[GGA-PBEsol] surface-hydroxylated α-Al2O3(0001) with bridge-bonded OH at an areal density of 15.3 nm⁻², band of the bend of OH bonded to two Al and Hf (the lower in wavenumber of 2 such; 2 modes per cell) at the reacting site after the step O-H* + HfBr4 → O-HfBr3* + HBr, in-plane cell area of 1.4 nm² (remark: not checked against measurements; the product may have lower forms): infrared intensity (per cell, field normal to the surface) = 23 km/mol
[r²SCAN on r²SCAN+rVV10 geometries] bare Rh(111), surface Rh atom (bonded to 9 Rh, and to N of the adsorbate; 0.1 Å above the adsorbate-free surface's top heavy atom; one of 2 alike) beside the adsorbed product of the step NH2* → NH* + H* (earlier: NH2 is adsorbed alone), coverage 1.01 per nm² (remark: the product may have lower forms): Bader charge of Rh (ground state) = 0.14 e, Bader charge of Rh (with the core hole, counting its charge) = 0.01 e
[r²SCAN+rVV10] AlN(0001) with three F for every four top Al atoms and adsorbed OH, molecular adsorbate, areal density 1.00 nm⁻² (remark: the slab has an unscreened polarization field; a bond of the surface opens): shortest bond from adsorbate O to surface Al = 1.83 Å, shortest hydrogen bond (O-H···F, from the adsorbate's H to the acceptor) = 1.96 Å, largest change in O-H bond length on adsorption = -0.006 Å
[transition-state theory on RPBE with r²SCAN+rVV10's prefactor] Pb_1 on W(110) (remark: the same calculation in r2SCAN+rVV10 missed its lab check on barriers): rate per path of hopping in the easiest direction (25 °C) = 3.8e+07 s⁻¹, rate per path of hopping in the easiest direction (100 °C) = 3.1e+08 s⁻¹, rate per path of hopping in the easiest direction (250 °C) = 3.4e+09 s⁻¹, rate per path of hopping in the easiest direction (400 °C) = 1.3e+10 s⁻¹
[HISS] P_Si near the HfO2/Si(001) interface, in the silicon, 3.1 Å away from interface 1 with HfO2, top (001) face (remark: one site in one model; shallow levels aren't counted): stable charge across the gap of Si = 1 e
[transition-state theory on rev-vdW-DF2//r²SCAN+rVV10] C(100)-(2×1):F diamond, singly F-terminated dimer atoms, etch step (*C)2CF2 + H(g) → (*C)CHF2 + *C• (H• breaking the C-C back bond; once the site has reacted with 1 F2), surface area of 1.01 nm² per cell (remark: r2SCAN+rVV10 missed its lab check on barriers; semilocal DFT tends to lower or remove radicals' barriers): log10 of the rate of crossing the barrier in s⁻¹ (from the gas at 1 Torr, per free site, 25 °C) = -18.1, log10 of the rate of crossing the barrier in s⁻¹ (from the gas at 1 Torr, per free site, 250 °C) = -8.3, log10 of the rate of crossing the barrier in s⁻¹ (from the gas at 1 Torr, per free site, 600 °C) = -3.0
[PBEsol on rescaled r²SCAN geometries] MoP [No. 187], mode I cleavage on (11-20), WC-type structure, cut between atomic planes 1.62 Å apart, with Mo and P outermost on both sides, reconstructed in a cell of 3.18 × 11.21 Å (remark: not checked against measurements; may be of another magnetic state; may depend on the slab's thickness): relaxed work of separation (both faces together, for the lowest structure found in r2SCAN) = 5.20 J/m²
[RPBE//rev-vdW-DF2] COOH adsorbed on Ru(10-15) precovered with 1.8 acac per nm², 1.69 nm² cell, acac: acetylacetonate (remark: the same calculation in rev-vdW-DF2 missed its lab check on clean surfaces): formation energy (against H2O(g), CH4(g) and H2(g)) = 1.47 eV
[binary-encounter-Bethe (BEB) theory on G0W0 levels//ωB97X-D3(BJ)] gaseous Mo(NH2), name: amidomolybdenum (remark: not checked against measurements; a structure keeps a stray imaginary mode): electron-impact ionization rate coefficient (Maxwellian electrons, kT = 2 eV) = 1.4e-15 m³/s, electron-impact ionization rate coefficient (Maxwellian electrons, kT = 3 eV) = 6.8e-15 m³/s, electron-impact ionization rate coefficient (Maxwellian electrons, kT = 5 eV) = 2.9e-14 m³/s, electron-impact ionization rate coefficient (Maxwellian electrons, kT = 10 eV) = 1e-13 m³/s
[r²SCAN ΔSCF on r²SCAN+rVV10 geometries] clean anatase TiO2(101), surface Ti atom (bonded to 5 O, and to O of the adsorbate; 0.8 Å below the adsorbate-free surface's top heavy atom) beside intact adsorbed CoCp(CO)2, adsorption density 0.86 nm⁻² (remark: its lab check passed, but had no case like this; its calibration, in a metal, may not carry over; less sure, as electrons probably drifted into a level that the hole pulls down; less sure for a transition metal in a compound): core-level Ti 2p3/2 binding energy (from the vacuum level of the adsorbate-free surface, calibrated to one measured line) = 463.18 eV
[GGA-PBEsol] hydroxylated monoclinic HfO2(-111) slab carrying 2.3 bridging and 2.3 terminal OH groups per square nanometer, band of the O-H stretch of hydrogen-bonded OH bonded to Ga and Hf (one mode per cell) at the reacting site after the step O-H* + GaEt3 → O-GaEt2* + C2H6, in-plane cell area of 1.3 nm² (remark: such values missed their lab check in r2SCAN+rVV10; the product may have lower forms): harmonic wavenumber = 3589 cm-1
[one-shot HSE06 on r²SCAN+rVV10 orbitals and geometries] vacuum-separated Hf0.5Zr0.5O2 (001) slab containing 6 cation planes and constructed from the non-centrosymmetric orthorhombic structure (space group Pca2_1), polar axis c, Hf and Zr in alternate planes, 1×2 cell, with 2 × (OH⁻ added on the positive face and H⁺ added on the negative face), doped with 1 Ta for Hf and 1 N for O per 53 Å² cell, dopants in the outermost cation layer at the polarization's negative face (remark: not checked against measurements): solution energy (taking up monoclinic TaON and giving off monoclinic HfO2) = -0.554 eV per Ta
[HSE] rutile SnO2 [P42/mnm], Ni on Sn's site, charge +1, spin 1/2, about C2v symmetry, nucleus: Ni with 6 O at 1.85 to 1.93 Å, part of the defect, 1.93 Å from the atom with the most spin (remark: not checked against measurements): quadrupole coupling eQVzz/h of ⁶¹Ni = -10.1 MHz, field-gradient asymmetry η = 0.70
[PBEsol on r²SCAN geometries] Mo(110), with half a layer of O in threefold hollows (2×1), then modified (added F: 7.2 per nm²), recoil ejection of MoO from the surface, kick along the outward normal to the group MoO as a whole with ligands that it shared with its neighbours, which has 10 Mo-Mo, 1 Mo-F, 1 Mo-O and 2 O-Mo bonds to the surface and whose Mo lies 1.42 Å below the highest atom, 1.12 nm² cell at 0 K (remark: the same calculation in r2SCAN missed its lab check on differences between elements' cohesive energies): frozen-atom removal energy (to take neutral MoO far away with every atom frozen) = 12.07 eV
[DD-RSH-CAM] 2H-MoTe2 [No. 194], point defect Rh_Mo (remark: less sure for a partly filled d or f shell): transition level above valence band (+1/0) = 0.26 eV, transition level below conduction band (+1/0) = 0.88 eV, transition level above valence band (0/-1) = 0.64 eV, transition level below conduction band (0/-1) = 0.50 eV
[r²SCAN] Ni3Sn4 [No. 12], Ni3Sn4-type structure, axes b < c < a, β = 105°, in shear on (010) along [001], other stresses relaxed: strain energy (at 21% shear strain) = 121.8 meV/atom, strain energy (at 22.8% shear strain) = 137.4 meV/atom, strain energy (at 24.5% shear strain) = 151.5 meV/atom
[ωB97M-V/SMD//B3LYP-D4] aqueous oxidation of the Si-B bond of Si(OH)3-BH3⁻ (a cluster model of boron-doped silicon) by HO2⁻, one-step oxidation pathway at c_etchant = 1 M, model with 3 additional explicit H₂O (remark: this method missed its lab check; continuum solvation is poor at so high a charge): electronic energy of the reactant complex relative to the separated reactants = -48.5 kJ/mol, electronic energy of the transition state relative to the separated reactants (Si-O forms, B-O forms, Si-B breaks, O-O breaks and H transfer) = 27.6 kJ/mol, electronic energy of the product complex relative to the separated reactants = -551.0 kJ/mol
[r²SCAN] non-crystalline In–Ga–Zn oxide with [In]:[Ga]:[Zn] = 5:1:6, O atom (bonded to 1 Ga and 3 Zn; 3.71 Å from the defect) at an O vacancy (charge +2; the missing O was bonded to 2 In and 2 Zn; nearest metals Zn at 2.2 Å, In at 2.2 Å, Zn at 2.6 Å, In at 2.6 Å and Ga at 3.3 Å) (remark: not checked against measurements; a learned potential made the glass; without the cell's charged background, about 0.2 eV higher per unit of positive charge; with the core hole its sign may differ): initial-state O 1s binding-energy shift (relative to its element's mean in the defect-free film) = -0.45 eV, initial-state O 1s binding-energy shift (relative to the same atom without the defect) = -0.19 eV
[GGA-PBEsol] (0001)-oriented β-Si3N4 with 6.0 NH2 and 6.0 NH surface species per nm², band of the Si-N stretch of NH2 bonded to Si (2 modes per cell) at the reacting site after the step N-H* + Si(nPr)Cl3 → N-Si(nPr)Cl2* + HCl, in-plane cell area of 1.5 nm² (remark: not checked against measurements; the product may have lower forms; rough, from few k-points): infrared intensity (per cell, summed over both in-plane directions) = 260 km/mol
[RPBE//rev-vdW-DF2] reaction TiCpCl3(g) + 7/2 SiH3N(CH3)2(g) → TiSi2(s) + CpH(g) + 7/2 CH3NCH2(g) + 3/2 SiCl2(g) + 13/2 H2(g) (remark: this method missed its lab check, putting depositions too far uphill): electronic reaction energy = 6.87 eV, reaction free energy with each gas at 1 bar (200 °C) = 1.11 eV, reaction free energy with each gas at 1 bar (300 °C) = 0.09 eV, reaction free energy with each gas at 1 bar (400 °C) = -0.94 eV
[HSE] ordered In0.5Al0.5P [No. 115], point defect Mg_Al (remark: not checked against measurements): highest stable charge = 0.00 e, lowest stable charge = -1 e
[r²SCAN+rVV10] MFM capacitor at V = 0 (film: Pca21 Hf0.5Zr0.5O2 (111), both electrodes: Ru (0001)), 6 cation planes thick, ordered alloy, hcp Ru strained to fit the film, abrupt single-domain model, polarization counted from cubic fluorite, with Mo in place of all the outermost cations and 1 O added for each outermost cation at its top interface, polarized toward the top interface, at the interface that the polarization points toward (remark: not checked against measurements; the film became distorted at an interface; the film reconstructed here): areal density of contacts from the film's O to the electrode's Ru = 15.5 per nm², shortest length of contacts from the film's O to the electrode's Ru = 1.91 Å, mean length of contacts from the film's O to the electrode's Ru = 2.04 Å, areal density of contacts from the film's Mo to the electrode's Ru = 15.5 per nm², shortest length of contacts from the film's Mo to the electrode's Ru = 3.32 Å, mean length of contacts from the film's Mo to the electrode's Ru = 3.45 Å
[r²SCAN+rVV10//rev-vdW-DF2] O-transfer step from adsorbed CH3O to the Ir(100) surface, CH3O* → CH3* + O* (remark: not checked against measurements): reaction energy (each species adsorbed separately) = -0.26 eV
[optB88-vdW//rev-vdW-DF2] the reaction Hf(CH2)(CH3)* → Hf(CH3)* + CH2* on Hf/N-terminated HfN(100) (remark: the same calculation in rev-vdW-DF2 missed its lab check): activation barrier from the adsorbed reactant = 1.56 eV